Zr3Ga (Pm-3n); HSE06; density of states within about 0.2 eV of the Fermi level 0.796 states/eV per atom
niobium tetrafluoride (I4/mmm), [100] axis strained by +2%, remaining dimensions unchanged; vdW-DF2; density of states within about 0.2 eV of the Fermi level 0.502 states/eV per atom; energy relative to the unstrained cell 3.362 meV/atom; uniaxial stress, positive in tension 4.602 GPa
AlCu4Sc (F-43m); HSE12s; density of states within about 0.2 eV of the Fermi level 0.178 states/eV per atom
Ga2Cu4Zr3 (P-62m); MS-B86bl; density of states within about 0.2 eV of the Fermi level 0.566 states/eV per atom